DFT results

bilayer of ZrSSe (Se-Zr-S from the bottom) on GaSe with its upper layer shifted 7/12 of the cell's long diagonal from AbbA AbC stacking, bottom-up site labels, anion sites upper case, layers lattice-matched by strain, AbbA BcA located at 1/3; r2SCAN+rVV10 (remark: not checked against measurements); energy relative to AbbA BcA stacking 17.66 meV per unit cell; interlayer spacing between the facing atomic planes 3.306 Å; electrostatic potential step (vacuum above minus below) 43.9 mV
a bilayer of SnSSe (Se-Sn-S from the bottom) on GaSe in AbbA CaB stacking, sites lettered from the bottom, anions in capitals, strained to a common lattice; LDA (remark: not checked against measurements); energy relative to AbbA BcA stacking 6.22 meV per unit cell; interlayer spacing between the facing atomic planes 3.010 Å; electrostatic potential step (vacuum above minus below) -312.7 mV; interlayer shear mode of rigid layers 15.5 cm-1; interlayer breathing mode of rigid layers 26.6 cm-1